LiTaO3 (space group R3c), LiNbO3-type structure, in biaxial tension in (11-20), equal strains in the plane, free along its normal / r²SCAN (remark: not checked against measurements; in r2SCAN an instability sets in before the peak) / ideal biaxial strength (first peak of the true stress): 17.0 GPa / engineering biaxial strain at the peak stress: 15.2 % / ratio of the ideal strength to the biaxial modulus: 0.054